{"compound": "HfNbMo2", "space_group": "P2/m", "method": "r2SCAN", "density of states within about 0.2 eV of the Fermi energy [states/eV per atom]": 0.989, "mean Fermi speed [10⁵ m/s]": 4.538}
{"compound": "Ba1 O2 S1 Ti1", "space_group": "Pmm2", "method": "LDA", "remark": "doubtful", "electron effective mass m* [mₑ]": 0.48}
{"compound": "β-quartz GeO2", "system": "at 6 GPa", "measured": "GeO2 (rutile, P42/mnm) at ambient pressure: band gap 4.68 eV", "method": "HSEsol", "calculated minimum vertical band gap [eV]": 5.011}
{"compound": "Ru2 Ta3", "space_group": "P4/mmm", "system": "at 1.5 GPa", "method": "PBEsol", "density of states within about 0.2 eV of the Fermi energy [states/eV per atom]": 0.955}
{"compound": "As2 Ga1 O8 Sc1", "space_group": "P-4", "method": "revPBE", "remark": "doubtful", "hole effective mass m_h* harmonically averaged over directions [mₑ]": 7.531}
{"compound": "O5 Sc2 Ti1", "space_group": "Cmc21", "method": "PBE", "formation energy from the elements [eV atom⁻¹]": -3.47}
{"compound": "S2 Se2 Sn1 Zr1", "system": "isolated sheet, +1.2% biaxial strain in its plane", "method": "LDA", "density of states within about 0.2 eV of the Fermi energy [states/eV per atom]": 0.181}
{"compound": "SnSi9", "space_group": "I-4m2", "system": "+1% uniaxial strain along [001], other dimensions held", "method": "PBEsol", "nearest-neighbor distance averaged over all atoms [angstrom]": 2.391, "minimum first-shell distance around Si [angstrom]": 2.368, "longest Si–neighbour distance in the first coordination sphere [angstrom]": 2.545}
{"compound": "ScSb3SeTe5", "system": "sheet", "method": "PBEsol", "calculated minimum vertical band gap [eV]": 1.112}
{"compound": "Ga1 In1 P1 Sb1", "space_group": "R3m", "method": "PBE", "a [angstrom]": 4.303, "cell parameter along the c axis [angstrom]": 21.06, "mass per unit volume [g/cc]": 4.976, "nearest-neighbor distance averaged over all atoms [angstrom]": 2.512}
{"compound": "MgSnSSe", "space_group": "R3m", "method": "PBEsol", "G_VRH [GPa]": 31.16, "aggregate Young's modulus Y (VRH) [GPa]": 80.32, "second-order elastic constant C11 [GPa]": 101.3, "second-order elastic constant C12 [GPa]": 40.86, "second-order elastic constant C13 [GPa]": 47.19}
{"compound": "B4 Co1 Fe1 Mo4", "space_group": "P4/m", "system": "+2% biaxial strain in the (110) plane", "method": "MACE-MPA-0 (machine-learned potential)", "average volume per atom [Å^3/atom]": 10.5}
{"compound": "Ca4AsBiO", "space_group": "I4mm", "method": "MACE-MPA-0 (machine-learned potential)", "second-order elastic constant C44 [GPa]": 28.85}
{"compound": "Nb2CoNiSi2", "space_group": "R-3m", "method": "PBEsol", "mass per unit volume [g/cc]": 6.608, "nearest-neighbor distance averaged over all atoms [angstrom]": 2.386, "a [angstrom]": 3.769, "cell parameter along the c axis [angstrom]": 22.03, "average nearest-neighbor distance at the 10-coordinate Nb site [angstrom]": 2.737}
{"compound": "Cd1 Mg1 Se2", "space_group": "Aem2", "method": "PET-OMat-S (machine-learned potential)", "energy relative to the I-42d ordering [meV/atom]": 0.243}
{"compound": "Ba1 Hf1 O6 Sc2", "space_group": "R32", "method": "r2SCAN", "average volume per atom [Å^3/atom]": 13.2}
{"compound": "Al1 As3 Ga2", "space_group": "P63mc", "method": "RPBE", "remark": "doubtful: it includes the strain energy of another functional's geometry", "total energy minus that of the P3m1 configuration in which 17% of pairs are unlike [meV/atom]": 0.636}
{"compound": "N2 Nb1 Zr1", "space_group": "P4/mmm", "system": "+1% biaxial strain in the (001) plane", "method": "r²SCAN+rVV10", "density of states within about 0.2 eV of the Fermi energy [states/eV per atom]": 0.441}
{"compound": "YScIn2N4", "space_group": "Pmmm", "system": "+2% uniaxial strain along [001]", "method": "PET-MAD-S 1.6 (machine-learned potential)", "lowest zone-centre optic mode frequency (negative when imaginary) [cm⁻¹]": 107.0}
{"compound": "C1 Li6 S1", "space_group": "P-6m2", "method": "PBEsol", "formation energy from the elements [eV atom⁻¹]": -0.30}
{"compound": "anatase HfO2", "measured": "HfO2 (monoclinic, P21/c): band gap 5.7 eV", "method": "SCAN", "calculated energy band gap [eV]": 5.00}
{"compound": "Co1 Ge1 Ni1 Si1", "space_group": "Pmn21", "system": "+2.4% uniaxial strain along [010], other dimensions held", "method": "LDA", "density of states within about 0.2 eV of the Fermi energy [states/eV per atom]": 0.371, "ΔE vs. the undeformed cell [meV/atom]": 6.153, "uniaxial stress (tension positive) [GPa]": 6.671}
{"compound": "Ga4NAs3", "space_group": "R3m", "method": "GFN1-xTB (tight binding)", "average volume per atom [Å^3/atom]": 21.1}
{"compound": "Bi4 Se1 Te5", "system": "isolated sheet, +2% uniaxial strain along a shortest lattice vector, other dimensions held", "method": "PBE", "ΔE vs. the undeformed cell [meV/atom]": 1.954, "uniaxial membrane stress (negative in compression) [N/m]": 1.052}